Pt3S3Te2Se, nanosheet, +2% biaxial strain in its plane by PBE (remark: doubtful) => electron affinity (EA) 3.89 eV
ZrTe2I2, nanosheet by HSE06@PBE => electron affinity (EA) 3.81 eV
Sb2Se3, nanosheet by LAK => electron affinity (EA) 3.99 eV
SnZrTiS6, nanosheet by PBEsol => electron affinity (EA) 5.99 eV
SnGeS2Se2, sheet, -1% uniaxial strain along a shortest lattice vector by HSE06@PBE => electron affinity (EA) 5.34 eV
ordered In0.5Ga0.5Se, nanosheet, +0.75% biaxial strain in its plane by HSE06+D3(BJ) (remark: doubtful) => electron affinity (EA) 3.91 eV
GeSnSe4, sheet, +1.6% biaxial strain in its plane by LDA => electron affinity (EA) 5.78 eV
CaHI, nanosheet by PBE => electron affinity (EA) 2.99 eV
MgO, nanosheet by PBE+D3 => electron affinity (EA) 1.95 eV
Bi3SbTe6, nanosheet, +2.4% uniaxial strain along a shortest lattice vector by revPBE+D3(BJ) => electron affinity (EA) 4.33 eV
ordered SnS1.5Se0.5, nanosheet by rSCAN (remark: doubtful) => electron affinity (EA) 5.18 eV
ZrSSe, nanosheet by r2SCAN (remark: doubtful) => electron affinity (EA) 5.08 eV
ordered Hf0.5Ti0.5S3, nanosheet, +1% biaxial strain in its plane by r2SCAN (remark: doubtful) => electron affinity (EA) 5.18 eV
InS, nanosheet, +3.2% uniaxial strain in its plane, at right angles to a shortest lattice vector by PBEsol => electron affinity (EA) 4.63 eV
GeInSbSe4, sheet by rev-vdW-DF2 (remark: doubtful) => electron affinity (EA) 5.30 eV
CrOBr, nanosheet by PBE => electron affinity (EA) 4.62 eV
ordered InTe0.5Se0.5, nanosheet by LDA (remark: doubtful) => electron affinity (EA) 4.69 eV
AuCl, nanosheet by PBE => electron affinity (EA) 3.58 eV
TiSn2S3Se3, sheet, -0.5% uniaxial strain along a shortest lattice vector by HSE06 (remark: doubtful) => electron affinity (EA) 5.74 eV
MoSeTe, nanosheet by HSE06 (remark: doubtful) => electron affinity (EA) 4.14 eV
ScSbSe2Te, sheet, +0.5% biaxial strain in its plane by TPSS (remark: doubtful) => electron affinity (EA) 4.16 eV
Sn2SSe3, sheet by PBE (remark: doubtful) => electron affinity (EA) 5.48 eV
Hf2TiS6, nanosheet by HSE06 => electron affinity (EA) 5.26 eV
BaPbSn2F8, nanosheet, -1.5% biaxial strain in its plane by PBE => electron affinity (EA) 1.69 eV
Bi2InSb3Te9, nanosheet by r²SCAN+rVV10 (remark: doubtful) => electron affinity (EA) 4.53 eV
MoSe2, nanosheet by PBEsol => electron affinity (EA) 3.78 eV
WMoTe4, sheet by r2SCAN => electron affinity (EA) 3.78 eV
GeSb2Te4, nanosheet, +2% uniaxial strain along a shortest lattice vector by PBEsol+SOC => electron affinity (EA) 4.57 eV
Zn2PI, nanosheet by r2SCAN (remark: doubtful) => electron affinity (EA) 2.42 eV
Bi2Te3, nanosheet by optB88-vdW => electron affinity (EA) 4.62 eV
PbBr2, nanosheet by PBE => electron affinity (EA) 4.58 eV
MoS2, sheet, +2.4% biaxial strain in its plane by BLYP => electron affinity (EA) 4.68 eV